SevenNet-l3i5 (machine-learned potential) run on WTiZrSnS8 (P-1, triclinic) (remark: without LO-TO splitting) finished: highest phonon wavenumber at q = 0 (without LO–TO splitting) = 319 cm^-1
HSE06 run on RuAl (Cmme, orthorhombic) finished: mean density of states in a window of roughly ±0.2 eV centred on E_F = 0.517 states/eV per atom
PBEsol run on FeNiCu2 (I-4m2) finished: lowest zone-center optical phonon frequency (negative if imaginary) = 195.6 cm^-1
GFN1-xTB (tight binding) run on 2H-SiC (P6_3mc, hexagonal), -0.75% biaxial strain in the (11-20) plane finished: strain-induced change in total energy = 1.860 meV per atom, ⟨σ_∥⟩ (tension positive) = -3.527 GPa
OFR2 run on Sc2HfAu (P4/mmm, tetragonal), on the lattice of Sc2HfCu finished: mean density of states in a window of roughly ±0.2 eV centred on E_F = 0.988 states/eV per atom, average band velocity magnitude at E_F = 2.923 10⁵ m/s
OFR2 run on Hf3TiN4 (Pmm2, orthorhombic) (remark: doubtful: it includes the strain energy of another functional's geometry) finished: formation energy = -1.92 eV per atom
HSE06+D3(BJ) run on MgBi2F8 (C2/m, monoclinic) finished: bulk elastic modulus = 71 GPa
PBEsol run on Y2ScNa3O6 (C2/m, monoclinic), on the lattice of Y2ScCu3O6 (remark: without LO-TO splitting) finished: highest phonon wavenumber at q = 0 (without LO–TO splitting) = 771 cm^-1
PET-MAD-S 1.6 (machine-learned potential) run on Mg2BeHg3Se3Te3 (Cm, monoclinic) (remark: without LO-TO splitting) finished: highest phonon wavenumber at q = 0 (without LO–TO splitting) = 372 cm^-1
rVV10 run on 3R-NbSe2 (remark: without LO-TO splitting) finished: highest phonon wavenumber at q = 0 (without LO–TO splitting) = 266 cm^-1
HSE06 run on CdScInO4 (Imma, orthorhombic) finished: calculated band gap E_g = 3.48 eV
WC run on Zr3RhNi2 (P4/mmm) finished: mean density of states in a window of roughly ±0.2 eV centred on E_F = 1.100 states/eV per atom